According to GW (G₀W₀@PBEsol), Si2CO6 [C2] ((001) biaxial strain, ε = +1.5%) has a calculated smallest valence-to-conduction band gap at the same k-point of 9.224 eV.
At the DFT-r2SCAN level, Tl5HF4 [C2/m] (remark: doubtful) shows a me* of 0.46 m_0.
According to DFT-r2SCAN, Cu2PdCo5 [R3m] has a net magnetization of 1.18 μ_B/atom.
According to DFT-HSE06, Mo3Ru2Nb3 [Immm] has a formation energy from the elements of -0.06 eV/atom.
According to DFT-r2SCAN, ZrW2TiC4 [C2/m] has an average DOS within approximately ±0.2 eV of the Fermi level of 0.298 states/eV per atom.
At the SevenNet-l3i5 (machine-learned potential) level, Zn6Pd2Pt [C2/m] ((001) biaxial strain, ε = -0.75%) shows a ΔE vs. the undeformed cell of 0.492 meV per atom and a mean in-plane normal stress in the tension-positive convention of -0.723 GPa.
According to PET-OMAD-S (machine-learned potential), Al2GeSe [I-42d] (under 4 GPa pressure) has an elastic constant C44 of 35.92 GPa, a Poisson's ratio (Hill) of 0.336, a longitudinal wave velocity of the polycrystalline aggregate of 5.417 km/s, a S-wave velocity of the polycrystalline material of 2.694 km/s and a Debye characteristic temperature from elastic data of 319.9 K.
At the MACE-MPA-0 (machine-learned potential) level, CoMn3V2Ge2 [R3m] (remark: without LO-TO splitting) shows a maximum zone-center phonon frequency (no LO-TO splitting) of 282 cm⁻¹.